First-principles data

At the r²SCAN level, Pd4AuCuSn2 in Pmmm (-4.5% biaxial strain in the (001) plane, other dimensions held) (remark: without LO-TO splitting) shows a top optical phonon of 248 cm-1.
At the PBEsol level, Bi₂Ca₂SeSr₂ in I4/mmm (remark: without LO-TO splitting) shows a top optical phonon of 346 cm-1.
According to rVV10, Pt₅Se₆Te₄ in P3̄m1 (remark: without LO-TO splitting) has a top optical phonon of 195 cm-1.
According to PET-OMat-S (machine-learned potential), AgCd₃CuY₃Zn in P6̄ (remark: without LO-TO splitting) has a top optical phonon of 166 cm-1.
According to HSE06, TiV2AlC2 in P63/mmc (remark: without LO-TO splitting) has a top optical phonon of 723 cm-1.
According to PET-OMat-S (machine-learned potential), AlB₃N₄ in Amm2 (remark: without LO-TO splitting) has a top optical phonon of 1048 cm-1.
According to EAM (force field), Co₁₂FePt₃ in P4/mmm (remark: without LO-TO splitting) has a top optical phonon of 297 cm-1.
At the PET-OMAD-S (machine-learned potential) level, HfZr3Ti3Tl in P3m1 (remark: without LO-TO splitting) shows a top optical phonon of 216 cm-1.
According to MACE-MPA-0 (machine-learned potential), FeLaN₂ in P3₁21 (remark: without LO-TO splitting) has a top optical phonon of 619 cm-1.
According to PBEsol, BaHf₂O₆Pb in Pmm2 (remark: without LO-TO splitting) has a top optical phonon of 741 cm-1.
At the PET-OMat-S (machine-learned potential) level, CuNb₇ in I4/mmm (remark: without LO-TO splitting) shows a top optical phonon of 218 cm-1.
At the SevenNet-l3i5 (machine-learned potential) level, MoPtTi in Cmmm (remark: doubtful: it relaxed to a cell whose proportions differ from the given one's by over 8%; without LO-TO splitting) shows a top optical phonon of 250 cm-1.
According to SevenNet-l3i5 (machine-learned potential), Y2MnPt4As3 in P-4m2 (remark: without LO-TO splitting) has a top optical phonon of 227 cm-1.
According to EAM (force field), Mo₆Ta₂W in C2/m (remark: without LO-TO splitting) has a top optical phonon of 255 cm-1.
At the PBEsol level, GaN₄Sc₃ in P6̄m2 (remark: without LO-TO splitting) shows a top optical phonon of 654 cm-1.
According to PET-OMat-S (machine-learned potential), Al₂Ga₂NSb₃ in P3m1 (remark: without LO-TO splitting) has a top optical phonon of 550 cm-1.